Computed values

Calculations on Mg3Zr2 in R-3m (+3% biaxial strain in the (0001) plane) with HSE06 yield a volume of 25 Å^3/atom.